Er3CuSnS7 (P63); r2SCAN meta-GGA (remark: without LO-TO splitting); highest zone-center phonon: 393 cm-1
PdAs2 (Pa-3); r²SCAN + SOC (remark: The undoped crystal's own electrons and holes change the coefficient by 10 μV/K or more up to 10²¹ per cm³ at 300 K, up to 10²¹ at 600 K and up to 10²¹ at 900 K, and the second set's often at heavier doping and lower temperature too. Those values hang on the overlap, and on giving electrons and holes the same relaxation time. r2SCAN can close a real gap. HSE06 gives these bands no gap); undoped carriers of each sign (300 K): 3.4e+20 per cm³; undoped carriers of each sign (600 K): 4.2e+20 per cm³; undoped carriers of each sign (900 K): 5.6e+20 per cm³
Ta2NiS5 (Cmcm), holes; HSE06 + SOC; Seebeck coefficient at 900 K (doping 1e+18 per cm³): 39 μV/K; Seebeck coefficient at 900 K (doping 1e+19 per cm³): 126 μV/K; Seebeck coefficient at 900 K (doping 1e+20 per cm³): 220 μV/K; Seebeck coefficient at 900 K (doping 1e+21 per cm³): 56 μV/K
SrCuCrS3 (P2_1/m), calculated at 300 K; r2SCAN meta-GGA; median speed (heat carriers along the worst direction): 2.1 km/s; median lifetime (heat carriers along the worst direction): 17 ps
Lu2WO6 (P2/c), calculated at 600 K; r2SCAN meta-GGA; lattice thermal conductivity (a): 2.8 W/(m K); lattice thermal conductivity (b): 3.0 W/(m K); lattice thermal conductivity (c): 2.7 W/(m K)
Cs4Pa3US12 (Im-3m), calculated at 600 K; r²SCAN+rVV10; cubic forces at classical thermal displacements percent of harmonic: 27; four phonon percent of heat carrying phonons scattering: 25
SrAu2GeSe4 (I222), hole-type charge carriers; r²SCAN + SOC (remark: The undoped crystal's own electrons and holes change the coefficient by 10 μV/K or more up to 10¹⁸ per cm³ at 900 K, and the second set's often at heavier doping and lower temperature too. Those values hang on the gap, and on giving electrons and holes the same relaxation time. r2SCAN usually makes a gap too narrow. HSE06 gives these bands a gap of 1.11 eV); Seebeck coefficient at 900 K (doping 1e+18 per cm³): 278 μV/K; Seebeck coefficient at 900 K (doping 1e+19 per cm³): 368 μV/K; Seebeck coefficient at 900 K (doping 1e+20 per cm³): 186 μV/K; Seebeck coefficient at 900 K (doping 1e+21 per cm³): 45 μV/K
InAl2F9 (P321), calculated at 300 K; r2SCAN meta-GGA; lattice thermal conductivity (a): 3.3 W/(m K); lattice thermal conductivity (b): 3.3 W/(m K); lattice thermal conductivity (c): 5.1 W/(m K)